Computed values

crystal, symmetry, case, theory, remark, result
hydroxyl-covered monoclinic HfO2(-111) with OH densities of 2.3 nm⁻² (terminal) and 2.3 nm⁻² (bridging), -, "Cl atom (in CH3Cl2Si; bonded to Si; accepting an H bond from O) of reacted SiMeCl3 (split into CH3Cl2Si (on Hf and O) and Cl (on Hf)), coverage 0.76 per nm²", r2SCAN+rVV10, other products may be lower, d(Cl–Si) 2.08 Å; r(H···A) as hydrogen-bond acceptor from O–H 2.38 Å; height above the topmost non-hydrogen atom of the adsorbate-free surface 2.1 Å
interstitial H in amorphous In-W-Zn oxide (In:W:Zn = 3:1:2), -, 155-atom sample no. 6, HSE06, "a learned potential made the glass; the activation energy is too high, to judge by measurements on In-Ga-Zn oxides", "effective long-range hopping barrier with the deepest site as energy zero, charge +1 1.23 eV"
rutile germanium dioxide, P4_2/mnm, "As_Ge–F_O complex, charge +1, spin 1/2, about Cs symmetry, nucleus: O with 3 Ge at 1.87 to 1.91 Å, 4.33 Å from the atom with the most spin, mean of 2 alike", DD-PBE0 on HSE06 geometries, this charge is never the stable one, ¹⁷O isotropic hyperfine coupling constant -14.2 MHz; ¹⁷O anisotropic HFCC A_aniso (A∥ = A_iso + 2A_aniso) -1.77 MHz; CQ(¹⁷O) 8.07 MHz; integrated spin magnetization in the atom's Voronoi volume 0.011 electrons
a Ge dangling bond (backed by two Si and one Ge) near the interface of SiO2 on relaxed Si0.5Ge0.5(001), -, "1.4 Å into the Si0.5Ge0.5 from interface 1, total charge 0, reaction: Ge-F + H2O → Ge-OH + HF", HSE06 + transition-state theory with a kT/h prefactor, one path at one site in one model; not checked against measurements, "lg(kf/s⁻¹), ZPE-corrected, at 125 °C -0.1; lg(kf/s⁻¹), ZPE-corrected, at 400 °C 5.4; log10(k_rev/s⁻¹) with zero-point energy correction at 125 °C 1.8; log10(k_rev/s⁻¹) with zero-point energy correction at 400 °C 6.5"